r²SCAN+rVV10 run on polar orthorhombic (Pca21) ZrO₂ with Sr on 3.12% of the cation sites and compensating vacancies on 1.56% of the O sites, fully relaxed, single Zr₃₁SrO₆₃ SQS (remark: not checked against measurements) finished: average ion-clamped dielectric constant ε∞ = 4.99